Simulation summary

Within r2SCAN+U+rVV10 shifted to the HSE06 gap, Rb2TiCl4 (I4/mmm) is found to have a refractive index at long wavelengths of 1.68, an electronic permittivity of 2.82, a refractive index at 589 nm of 1.71, a birefringence at long wavelengths of 0.008, a birefringence at 589 nm of 0.013 and an onset of direct absorption at 1 per μm of 3.70 eV.
The 119Sn Mössbauer spectrum of Ca<sub>5</sub>Ga<sub>5</sub>Sn (P-6m2, hexagonal) was studied in r2SCAN, where its isomer shift against CaSnO3 or SnO2 (Sn) equals 1.90 mm/s.
Sr<sub>5</sub>Cd<sub>4</sub>In (P4/mmm, tetragonal) was studied in r2SCAN, where its reflectance (450 nm) equals 60 %, its reflectance (550 nm) equals 60 %, its reflectance (633 nm) equals 58 % and its reflectance (650 nm) equals 57 %.
Within r2SCAN, Pt<sub>2</sub>ZnAl (P4/mmm, tetragonal) is found to have a formation energy of -0.84 eV per atom.